Simulation summary

Compound & Symmetry & Case & Theory & Remark & Result \\
\hline
tetragonal intermetallic AgPtAu$_{6}$ & I4/mmm, No. 139 & (110)-plane biaxial strain: +1.5% & EAM (force field) & - & energy difference ΔE with respect to the unstrained lattice 4.007 meV/atom; mean biaxial stress (tension positive) 2.575 GPa \\
monoclinic PtI$_{2}$Br & C2/c, No. 15 & +2% biaxial strain in (001), no Poisson relaxation & MACE-MPA-0 (machine-learned potential) & - & energy difference ΔE with respect to the unstrained lattice 1.204 meV/atom; mean biaxial stress (tension positive) 0.258 GPa \\
triclinic ordered Pb$_{2}$Cu$_{2}$Te$_{0.5}$S$_{0.5}$Se$_{2}$ & P$\bar{1}$, No. 2 & (100)-plane biaxial strain: -1.2% & vdW-DF3-opt2 & - & energy difference ΔE with respect to the unstrained lattice 1.068 meV/atom; mean biaxial stress (tension positive) -0.521 GPa \\
trigonal RbLiMoO$_{4}$ (rubidium lithium molybdenum oxide) & P31c, No. 159 & +1% biaxial strain in (0001), no Poisson relaxation & MACE-MPA-0+D3(BJ) (machine-learned potential) & - & energy difference ΔE with respect to the unstrained lattice 0.786 meV/atom; mean biaxial stress (tension positive) 0.675 GPa \\
Nb7Co6 & R-3m & +2% uniaxial strain along [1-100] & PET-OMAD-S (machine-learned potential) & - & energy difference ΔE with respect to the unstrained lattice 3.661 meV/atom; σ$_{uniaxial}$ (tensile > 0) 4.287 GPa \\
CeCoGeH & P4/nmm & -2.4% biaxial strain in the (110) plane, other dimensions held & CHGNet 0.3.0 (machine-learned potential) & doubtful: it relaxed to a cell whose proportions differ from the given one's by over 8% & energy difference ΔE with respect to the unstrained lattice 11.10 meV/atom; mean biaxial stress (tension positive) -5.514 GPa \\
orthorhombic intermetallic CuPtNi$_{2}$Al$_{2}$ & Amm2, No. 38 & under uniaxial strain of +1.6% in the [001] direction & EAM (force field) & - & energy difference ΔE with respect to the unstrained lattice 0.742 meV/atom; σ$_{uniaxial}$ (tensile > 0) 1.171 GPa \\
Au9InSn2 & P-6m2 & -1.5% biaxial strain in the (0001) plane & PBEsol & doubtful & energy difference ΔE with respect to the unstrained lattice 0.071 meV/atom \\
cubic AgBC$_{4}$N$_{4}$ & P$\bar{4}$3m, No. 215 & under uniaxial strain of +0.8% in the [001] direction & PBEsol & - & energy difference ΔE with respect to the unstrained lattice 0.026 meV/atom; σ$_{uniaxial}$ (tensile > 0) 0.058 GPa \\
rhombohedral CuInSn$_{2}$O$_{6}$ (copper indium tin oxide) & R3, No. 146 & under uniaxial strain of +1% in the [11$\bar{2}$0] direction & PBEsol & - & energy difference ΔE with respect to the unstrained lattice 0.669 meV/atom; σ$_{uniaxial}$ (tensile > 0) 1.833 GPa \\
trigonal LaPtSbO$_{6}$ & P312, No. 149 & (10$\bar{1}$0)-plane biaxial strain: -1.6% & SevenNet-l3i5 (machine-learned potential) & - & energy difference ΔE with respect to the unstrained lattice 3.740 meV/atom; mean biaxial stress (tension positive) -2.601 GPa \\
monoclinic ordered Hf$_{0.5}$Zr$_{0.5}$Ag$_{4}$ & C2/m, No. 12 & under uniaxial strain of +3.6% in the [100] direction & r2SCAN & doubtful & energy difference ΔE with respect to the unstrained lattice 6.078 meV/atom \\
orthorhombic LiAgCu$_{4}$Ga$_{2}$S$_{8}$ & Amm2, No. 38 & +2% biaxial strain in (010), no Poisson relaxation & r2SCAN & doubtful & energy difference ΔE with respect to the unstrained lattice 6.898 meV/atom \\
cubic TiAl$_{3}$ & - & (001)-plane biaxial strain: -1.5% & MACE-MPA-0 (machine-learned potential) & - & energy difference ΔE with respect to the unstrained lattice 4.260 meV/atom; mean biaxial stress (tension positive) -3.027 GPa \\
SiO2 & P1 & +2% uniaxial strain along [100], other dimensions held & PET-OMat-S+D3(BJ) (machine-learned potential) & - & energy difference ΔE with respect to the unstrained lattice 2.619 meV/atom; σ$_{uniaxial}$ (tensile > 0) 2.465 GPa \\
tetragonal intermetallic MnAl & P4/mmm, No. 123 & under uniaxial strain of -0.75% in the [001] direction & MACE-MPA-0 (machine-learned potential) & - & energy difference ΔE with respect to the unstrained lattice 0.254 meV/atom; σ$_{uniaxial}$ (tensile > 0) -0.797 GPa \\
trigonal MgZn$_{2}$O$_{3}$ (magnesium zinc oxide) & P3m1, No. 156 & under uniaxial strain of +2.4% in the [11$\bar{2}$0] direction & r2SCAN+D3(BJ) & - & energy difference ΔE with respect to the unstrained lattice 2.493 meV/atom; σ$_{uniaxial}$ (tensile > 0) 2.823 GPa \\
orthorhombic ordered Sc$_{4}$As$_{0.5}$P$_{0.5}$Bi$_{3}$ & Immm, No. 71 & (100)-plane biaxial strain: -0.5% & SevenNet-l3i5 (machine-learned potential) & - & energy difference ΔE with respect to the unstrained lattice 0.360 meV/atom; mean biaxial stress (tension positive) -0.454 GPa \\
CuAu-type CuInS$_{2}$ & - & (001)-plane biaxial strain: -1.6% & PET-OMAD-S (machine-learned potential) & - & energy difference ΔE with respect to the unstrained lattice 2.357 meV/atom; mean biaxial stress (tension positive) -1.121 GPa \\
tetragonal intermetallic Zr$_{3}$W$_{2}$ & I4/mmm, No. 139 & under uniaxial strain of +0.8% in the [001] direction & MACE-MPA-0 (machine-learned potential) & - & energy difference ΔE with respect to the unstrained lattice 0.386 meV/atom; σ$_{uniaxial}$ (tensile > 0) 0.830 GPa \\
orthorhombic intermetallic Fe$_{2}$Ni & Immm, No. 71 & (010)-plane biaxial strain: -1% & MACE-MPA-0 (machine-learned potential) & - & energy difference ΔE with respect to the unstrained lattice 0.938 meV/atom; mean biaxial stress (tension positive) -1.409 GPa \\
cubic Cr$_{6}$GaGe (chromium gallium germanide) & Pm$\bar{3}$, No. 200 & +2.4% biaxial strain in (001), no Poisson relaxation & MACE-MPA-0 (machine-learned potential) & - & energy difference ΔE with respect to the unstrained lattice 20.42 meV/atom; mean biaxial stress (tension positive) 10.54 GPa \\
triclinic ordered BaSn$_{0.25}$Ge$_{0.75}$O$_{3}$ & P1, No. 1 & (001)-plane biaxial strain: -1% & PBEsol & - & energy difference ΔE with respect to the unstrained lattice 1.280 meV/atom; mean biaxial stress (tension positive) -1.134 GPa \\
rhombohedral ordered RuSi$_{0.75}$Ge$_{0.25}$ & R3, No. 146 & under uniaxial strain of -2.4% in the [1$\bar{1}$00] direction & r2SCAN & - & energy difference ΔE with respect to the unstrained lattice 7.231 meV/atom; σ$_{uniaxial}$ (tensile > 0) -7.324 GPa \\